{"compound": "O diffusion path Ge–CH2–Si⁴⁺ across bridge 38 (∠Si–O–Si = 148°) in a-SiO2 with an O vacancy and with Ge and CH2 substituting for Si³⁺ and O respectively", "method": "PET-MAD (a learned potential)", "total-energy change for the migration step [eV]": -0.363, "migration barrier height ΔE_m [eV]": 1.40}
{"compound": "a Σ13(510) grain boundary in Mo with S for its tight atom", "method": "r2SCAN meta-GGA", "segregation energy normalized by the number of defects [eV]": -2.12, "GB excess volume [Å]": 0.725, "RA product [fΩ m²]": 1.088}
{"compound": "Xe migration along the O–Si⁴⁺–O path in a-SiO2 (model A, around site 60, Si–O–Si angles 133° and 140°)", "method": "PET-MAD (a learned potential)", "form. energy w.r.t. the atom in c-Si [eV]": -6.91, "total-energy change for the migration step [eV]": 0.738}
{"compound": "Σ17(530) GB of Cu with O inserted in cavity 1", "method": "PET-MAD (a learned potential)", "segregation energy normalized by the number of defects [eV]": -1.18, "γ_GB [J m⁻²]": 0.4, "GB excess volume [Å]": 0.401}
{"compound": "Σ11(113) iridium grain boundary co-doped with interstitial boron (site 1) and interstitial hydrogen (site 2)", "method": "LDA (CP2K, unrelaxed, minimal basis)", "RA product [fΩ m²]": 0.3248}
{"compound": "oxygen adsorbed on Mg(0001) with a subsurface Zr layer", "method": "PET-MAD (a learned potential)", "adsorption energy E_ads of O at 1/4 monolayer [eV]": -5.74, "E_ads(O) from 1/4 to 1/2 ML [eV]": -6.09, "differential O adsorption energy from 1/2 to 1 ML [eV]": -5.74, "ν_⊥(O) at 1/4 ML [1/cm]": 328}
{"compound": "Σ13(134) grain boundary in Mo with a vacancy at the loose site", "method": "r2SCAN (our DFT code, relaxing)", "segregation energy normalized by the number of defects [eV]": -2.55, "γ_GB [J m⁻²]": 2.30, "GB excess volume [Å]": 0.251, "RA product [fΩ m²]": 0.972}
{"compound": "F2(H3SiO)Si–OH species", "method": "OrbMol (a learned potential, on PBE0 structures)", "bond energy E(Si–O) [eV]": 5.989, "E(products) − E(reactants) for reaction with one F atom [eV]": -0.887}
{"compound": "Ru (11-23) GB structure 2 with F_i at site 1", "method": "PET-MAD (a learned potential)", "segregation energy normalized by the number of defects [eV]": -2.20, "γ_GB [J m⁻²]": 0.531, "GB excess volume [Å]": 0.505}
{"compound": "In substituting for Si in plane 5 (site 1, 4 Si neighbors) at the a-Ti0.50Si0.50/Si interface, sample 10", "method": "a tunnelling model on r2SCAN (VASP, relaxed)", "log₁₀ of contact resistivity ρ_c in Ω-cm²": -9.35}
{"compound": "atomic oxygen on a +3.6% strained Tc(0001) surface", "method": "PET-MAD (a learned potential)", "adsorption energy E_ads of O at 1/4 monolayer [eV]": -4.92, "E_ads(O) from 1/4 to 1/2 ML [eV]": -4.52, "differential O adsorption energy from 1/2 to 1 ML [eV]": -4.08, "ν_⊥(O) at 1/4 ML [1/cm]": 507}
{"compound": "Ne migration in the +1 charge state along O-Si⁴⁺-O at the Si(001)/SiO2 interface under +2.0% strain (model B, around site 16, Si-O-Si angles 143° and 152°)", "method": "HSE06 hybrid DFT", "formation energy referenced to the atom in crystalline Si and the host in the same charge state [eV]": -2.74, "migration barrier height ΔE_m [eV]": 0.221}
{"compound": "atomic oxygen on a +4.2% strained Ni(111) surface", "method": "the mean of r2SCAN and BEEF-vdW", "adsorption energy E_ads of O at 1/4 monolayer [eV]": -2.55, "E_ads(O) from 1/4 to 1/2 ML [eV]": -1.78, "differential O adsorption energy from 1/2 to 1 ML [eV]": -0.396, "ν_⊥(O) at 1/4 ML [1/cm]": 456, "energy of surface–subsurface layer interchange in the presence of chemisorbed O [eV per atom]": 0.00}
{"compound": "oxygen on the (111) face of rhodium after a 100-langmuir dose of O2 at 300 K", "method": "PET-MAD (a learned potential)", "E_ads of the last O atoms [eV]": -1.60, "average adsorption energy E_ads per oxygen adatom [eV]": -2.48}
{"compound": "Si hopping along Si⁰-Sn(for Si²⁺)-O at a Si(001)/SiO2 interface, model A (entry 38: Si-Si 2.34 Å, Si-O-Si 143°)", "method": "PET-MAD (a learned potential)", "form. energy w.r.t. the atom in c-Si [eV]": 3.99, "total-energy change for the migration step [eV]": -2.73}
{"compound": "O* on Ru_ML/Pt(111) after O2 exposure (30 L, T = 400 K)", "method": "the mean of r2SCAN and BEEF-vdW", "E_ads of the last O atoms [eV]": -2.27, "average adsorption energy E_ads per oxygen adatom [eV]": -2.67}
{"compound": "Ru (11-21) GB with C segregated to interstitial site 1 and B to interstitial site 2", "method": "PET-MAD (a learned potential, grain ang: 18, relaxed ang: 13)", "segregation energy normalized by the number of defects [eV]": -0.192, "γ_GB [J m⁻²]": 0.379, "GB excess volume [Å]": 0.600}
{"compound": "S for Ge in plane 1 (site 2, with 1 Ti and 3 Ge as neighbours) at a contact of amorphous Ti0.50Ge0.50 on Ge, sample 3", "method": "PET-MAD (a learned potential, unrelaxed)", "segregation energy relative to the bulk [eV]": -1.36}
{"compound": "P-for-Si substitution on the amorphous side of the Ti0.50(Si,Ge)0.50/Si0.5Ge0.5 junction (sample 6, site 9, local environment: 4 Ti, 1 Ge, 1 Si)", "method": "PET-MAD (a learned potential, unrelaxed)", "segregation energy relative to the bulk [eV]": -0.916}
{"compound": "O hopping along Si⁰-Ge(for Si¹⁺)-SiH2(for O) at a Si(111)/SiO2 interface, model E (entry 20: Si-Si 2.30 Å, Si-O-Si 127°)", "method": "PET-MAD (a learned potential)", "total-energy change for the migration step [eV]": 0.910, "migration barrier height ΔE_m [eV]": 1.28}
{"compound": "C in place of Ge in the film of an a-Ti0.50(Si,Ge)0.50-on-Si0.5Ge0.5 contact (site 17 of wide sample 3, coordination 5 Ti + 1 Ge + 3 Si)", "method": "a tunnelling model on r2SCAN (VASP, relaxed, force limit: 0.01)", "log₁₀ of contact resistivity ρ_c in Ω-cm²": -9.01}
{"compound": "elimination of SiF2 from HF2Si-SiF3", "method": "MP2 (PySCF)", "E_act [eV]": 1.970, "net energy change on reaction [eV]": 1.054}
{"compound": "substitutional C on Ge site 1 (4 Ge neighbors) in the film of the amorphous Ni0.50Ge0.50/Ge contact (sample 1)", "method": "PET-MAD (a learned potential, unrelaxed)", "segregation energy relative to the bulk [eV]": 0.223}
{"compound": "insertion channel of the Al(CH3) + ClH2Si-Cl reaction", "method": "MP2 (PySCF)", "E_bind of the complex [kJ mol⁻¹]": 8.65, "insertion barrier height [kJ mol⁻¹]": 23.07, "reaction energy ΔE [kJ mol⁻¹]": -184.07}
{"compound": "oxygen on a monolayer of V on W(110)", "method": "the mean of r2SCAN and BEEF-vdW", "adsorption energy E_ads of O at 1/4 monolayer [eV]": -5.40, "E_ads(O) from 1/4 to 1/2 ML [eV]": -4.91, "differential O adsorption energy from 1/2 to 1 ML [eV]": -3.99, "Φ(1/4 ML) − Φ(clean) [eV]": -0.10, "ν_⊥(O) at 1/4 ML [1/cm]": 480, "energy of surface–subsurface layer interchange in the presence of chemisorbed O [eV per atom]": 0.57}
{"compound": "interfacial Zn migration in Si(001)/SiO2 (model A, path O-Si⁴⁺-O, site 15, Si-O-Si angles 140°, 139°)", "method": "PET-MAD (a learned potential)", "form. energy w.r.t. the atom in c-Si [eV]": 1.51, "migration barrier height ΔE_m [eV]": 1.58}
{"compound": "Σ17(410) grain boundary in Cu with a vacancy at the tight site", "method": "PET-MAD (a learned potential)", "segregation energy normalized by the number of defects [eV]": -0.853, "γ_GB [J m⁻²]": 1.16, "GB excess volume [Å]": 0.372}
{"compound": "O migration along Si⁰–Si²⁺–O at the Si(001)/SiO2 interface (model A, entry 28, Si–Si distance 2.35 Å, Si–O–Si angle 141°)", "method": "PET-MAD (a learned potential)", "total-energy change for the migration step [eV]": 4.82, "migration barrier height ΔE_m [eV]": 4.99}
{"compound": "Σ5(310) grain boundary in Co, second form, with H in hole 1 and Si in hole 2 and Si in hole 3", "method": "PET-OMATPES (a learned potential)", "segregation energy normalized by the number of defects [eV]": -0.526, "γ_GB [J m⁻²]": 0.478, "GB excess volume [Å]": 1.42}
{"compound": "O–Si(IV)–O hopping pathway for aluminum at the interface between Si(001) and SiO2 (structure B, around site no. 2, Si–O–Si bridges of 123° and 135°)", "method": "PET-MAD (a learned potential)", "form. energy w.r.t. the atom in c-Si [eV]": 1.03, "total-energy change for the migration step [eV]": -0.0494}
{"compound": "Pt hopping along O-Si⁴⁺-O at a Si(110)/SiO2 interface, model G (around 37: Si-O-Si 158° and 150°) at -0.1% strain", "method": "PET-MAD (a learned potential)", "total-energy change for the migration step [eV]": 0.904, "migration barrier height ΔE_m [eV]": 1.81}
{"compound": "B for Si in plane 2 (site 4, with 1 Ti and 4 Si as neighbours) at a contact of amorphous Ti0.50Si0.50 on Si, sample 15", "method": "r2SCAN (VASP, relaxed)", "segregation energy relative to the bulk [eV]": -0.251, "n-SBH change [eV]": 0.213, "dopant-induced volume change ΔV [Å³]": -12.2}